Calculated properties

[r²SCAN] Zr3GeO8 (Cmmm), neutral interstitial H atom, 24-atom cell, from the pure elements: E_f = 1.16 eV
[r²SCAN] ordered W0.375Mo0.625N (Pm), neutral W-on-Mo antisite defect (site 2 of 5), 32-atom cell, from the pure elements: E_f = 0.63 eV
[GGA-PBEsol] Hf4Ni4PbSi3 (P-43m), neutral Pb-on-Ni antisite, 24-atom cell, from the pure elements (remark: doubtful): E_f = 5.97 eV
[PET-MAD-S 1.6 (machine-learned potential)] GaB2As3 (Cm), neutral vacancy on the B sublattice, 30-atom cell, from the pure elements: E_f = 2.49 eV
[rev-vdW-DF2] Hf4CN3 (Pm-3m), neutral Hf vacancy (next to 2 C and 4 N), 32-atom cell, from the pure elements (remark: doubtful: it includes the strain energy of another functional's geometry): E_f = 4.10 eV
[optB86b-vdW] germanium(II) sulfide (GeS) (R3m), neutral vacancy on the Ge sublattice, 32-atom cell, Ge-rich (remark: doubtful: it includes the strain energy of another functional's geometry): E_f = 0.58 eV
[GGA-PBEsol] ordered InTe0.5Se0.5 (P4/mmm), neutral Se-on-In antisite defect (next to 4 Se and 2 Te), 32-atom cell, from the pure elements (remark: doubtful: it includes the strain energy of another functional's geometry): E_f = 0.93 eV
[SevenNet-0 (machine-learned potential)] LaAlSi (I41md), neutral La-on-Al antisite defect, 30-atom cell, from the pure elements: E_f = 1.82 eV